Calculated properties

crystal, system, functional, remark, adsorption energy before reaction (negative if bound) [eV]
single-silanol-terminated (101) surface of α-cristobalite SiO₂ with a hydroxyl density of 4.9 nm⁻², "etch step (*O)3ZrF + HF(g) → (*O)2ZrF2···*OH (HF adding across the Zr-O back bond; Zr in place of the reacting Si atom), 1.63 nm² cell", RPBE//r2SCAN+rVV10, "not checked against measurements; a lower adsorbed state, with the proton already passed, may exist", -0.34